Task: estimate the PET-OMat-S (machine-learned potential) result for TaMo2Ni (space group R-3m) (remark: without LO-TO splitting).
Answer: highest Γ-point phonon frequency 226 cm^-1

Task: estimate the DFT (PBEsol) result for the bismuth gallium oxide BiGaO$_3$ (space group R-3c) (remark: without LO-TO splitting).
Answer: highest Γ-point phonon frequency 681 cm^-1

Q: What does SevenNet-0 (machine-learned potential) give for SrIrAlO6 (space group P-31c) (remark: without LO-TO splitting)?
A: The highest Γ-point phonon frequency is 659 cm^-1.

Task: estimate the DFT-LDA result for the sodium aluminum telluride NaAlTe$_2$ (space group I-42d) (remark: without LO-TO splitting).
Answer: highest Γ-point phonon frequency 344 cm^-1